DFT results

With DFT (r2SCAN), we obtain for interstitial F at the MoSi₂(110)/TaN(0001) coincidence interface (tetragonal MoSi₂, N-terminated WC-type TaN) (most stable site, one solute atom per 0.71 nm², matched at 4:9 surface cells, rotated by 0.1°, TaN strained by 2.8% and 2.5%) (remark: an idealized interface, with no sites tried inside the TaN) a nearest Si neighbor distance of the F solute of 1.64 Å, a Bader charge of solute F of -0.92 e and a V_Vor(F solute) of 14.4 Å³.